Calculated properties

When CdSiPAs [I2_12_12_1] is calculated with B3PW91, the calculated band gap is 2.27 eV.

When ordered Zn0.5Cd0.5Te [Pmc2_1] is calculated with PBEsol, the mean atomic volume is 30.9 Å³ per atom.

When the gold tin antimonide Au2SnSb [R-3m] is calculated with PET-OMat-S (machine-learned potential) (remark: doubtful: it relaxed to a cell whose proportions differ from the given one's by over 8%), the bulk modulus K is 70 GPa.

We ran PBEsol on LaHfIr2 intermetallic [P4/mmm] and found that its calculated band gap is 0.00 eV.

When LiRh intermetallic [P-6m2] is calculated with HISS (remark: doubtful), the avg. Fermi velocity v_F is 6.386 10⁵ m/s.

When the potassium hafnium zirconium telluride K3HfZr2Te6 [Cm] is calculated with r2SCAN+SOC (remark: doubtful: it includes the strain energy of another functional's geometry), the ΔH_f is -1.11 eV per atom.

We ran RPA@r2SCAN on Cu2GaBO4 [I-4] and found that its ΔH_f is -1.57 eV per atom.

We ran optB88-vdW on SnPt2S2Se4 [Cm] and found that its mean atomic volume is 22.7 Å³ per atom.